Simulation summary

According to r²SCAN+U, Ba16BeV7F48 in P-1 (remark: the magnetic order is undecided) has a net magnetization of 0.04 μB/atom.
According to r²SCAN, NaPd2PtGeSi in Imm2 has a net magnetization of 0.00 μB/atom.
At the r²SCAN+rVV10 level, SrBi2O4 in C2/m shows a net magnetization of 0.00 μB/atom.
According to HSE, Mn3Sc2O6 in C2/m has a net magnetization of 0.45 μB/atom.
According to r²SCAN+rVV10, carbon dioxide in R-3m has a net magnetization of 0.00 μB/atom.
According to r²SCAN+rVV10, NbInGa6Sb8 in F-43m has a net magnetization of 0.00 μB/atom.
According to r²SCAN+rVV10, Ga4Al4GeSiSb4Te2 in P222 has a net magnetization of 0.00 μB/atom.
At the r²SCAN level, MoRuSi in Pnma shows a net magnetization of 0.00 μB/atom.
At the r²SCAN level, Na5Ca7Co4N12 in Pm (remark: the magnetic order is undecided) shows a net magnetization of 0.04 μB/atom.
According to r²SCAN+rVV10, CsLu2CuTeSe3 in P3m1 has a net magnetization of 0.00 μB/atom.
At the r²SCAN+rVV10 level, SrSnSe2 in Fd-3m shows a net magnetization of 0.00 μB/atom.
At the r²SCAN+rVV10 level, Rb4Ta5W10N20 in Pmm2 shows a net magnetization of 0.00 μB/atom.
According to r²SCAN, ZnBeO2 in Pmc2_1 has a net magnetization of 0.00 μB/atom.
At the r²SCAN level, AuCu3-type GdSn3 shows a net magnetization of 0.00 μB/atom.
According to r²SCAN, Mo2Pt in C2/m has a net magnetization of 0.00 μB/atom.
According to r²SCAN, Bi2Si2O7 in Aea2 has a net magnetization of 0.00 μB/atom.